formula  case  functional  local magnetic moment on the V atom in charge state -2, within its PAW sphere [μ_B]
sinoite (Si2ON2)  vanadium incorporated on the silicon sublattice  DFT-r2SCAN  2.26